DFT results

hexagonal O1 Sr1 (#194) was studied in DFT-PBEsol, where its me* equals 0.69 m₀. Experiment gives O1 Sr1 (Fm-3m) an electron mass of 0.77 m_e (polaron, Hall mobility).